Simulation summary

Formula	Symmetry	Case	Functional	Result	experiment
NbMoSi₄	C2/m, No. 12	-	PBEsol	lowest optical phonon at the zone centre (negative if imaginary) 196.1 cm⁻¹; electron-phonon coupling constant λ 0.235; electrons' mean free path at 300 K 11.34 nm	-
Sr₃In₂As₄	C2/m, No. 12	-	PET-OMAD-S (machine-learned potential)	lowest optical phonon at the zone centre (negative if imaginary) 54.52 cm⁻¹	-
La₂PdZnAs₂O₂	P4̄m2, No. 115	+2.4% biaxial strain in the (110) plane, other dimensions held	PBEsol	lowest optical phonon at the zone centre (negative if imaginary) 44.78 cm⁻¹	-
CdSiF₆	R3̄, No. 148	+2% biaxial strain in the (10-10) plane, other dimensions held	PBEsol	lowest optical phonon at the zone centre (negative if imaginary) 93.29 cm⁻¹	-
GaAl₃P₂Sb₂	P4̄m2, No. 115	+2% uniaxial strain along [001]	PBEsol	lowest optical phonon at the zone centre (negative if imaginary) 50.37 cm⁻¹	-
ZrTeS4	P2/m	-	HSE06+D3	lowest optical phonon at the zone centre (negative if imaginary) -60.20 cm⁻¹	-
Ge₄Si₃C	Pm, No. 6	-1.2% biaxial strain in the (100) plane	PET-OMat-S (machine-learned potential)	lowest optical phonon at the zone centre (negative if imaginary) 31.74 cm⁻¹	-
Sr3AlO	Pm-3m	-	SevenNet-0 (machine-learned potential)	lowest optical phonon at the zone centre (negative if imaginary) 77.74 cm⁻¹	-
ordered Sn₀.₁₂₅Si₀.₈₇₅	Cm, No. 8	+1.6% biaxial strain in the (001) plane	PBEsol	lowest optical phonon at the zone centre (negative if imaginary) 68.63 cm⁻¹	-
B1 zinc oxide	-	-1% uniaxial strain along [111]	r²SCAN	lowest optical phonon at the zone centre (negative if imaginary) 242.6 cm⁻¹; mean electronic relative permittivity 4.756; long-wavelength refractive index (mean over directions) 2.181; birefringence (extraordinary less ordinary index) -0.010	unstrained ZnO (P63mc): electronic permittivity = 3.7, refractive index = 2.01 (at 633 nm); unstrained ZnO (hexagonal, P63mc): size of the birefringence = 0.016 (at 589 nm)
K2CdBr2Cl2	C2/m	-2.25% biaxial strain in the (001) plane	HSE06	lowest optical phonon at the zone centre (negative if imaginary) 50.00 cm⁻¹	-
LaYPd₂Ga₂	P3̄m1, No. 164	-	PBEsol	lowest optical phonon at the zone centre (negative if imaginary) 77.37 cm⁻¹	-
H₄SnAs₂F₂	C2/m, No. 12	-	HSE06+D3(BJ)	lowest optical phonon at the zone centre (negative if imaginary) 49.22 cm⁻¹	-
SrBeSbH	P3m1, No. 156	+1.5% uniaxial strain along [0001]	SOGGA11	lowest optical phonon at the zone centre (negative if imaginary) 109.1 cm⁻¹	-
Ti₃Mo₃Ge₂Si	P6̄2m, No. 189	+1% uniaxial strain along [0001]	PET-MAD-S 1.6 (machine-learned potential)	lowest optical phonon at the zone centre (negative if imaginary) 115.7 cm⁻¹	-
ordered In₀.₅Ga₀.₅O	P3m1, No. 156	-	rVV10	lowest optical phonon at the zone centre (negative if imaginary) 48.92 cm⁻¹	-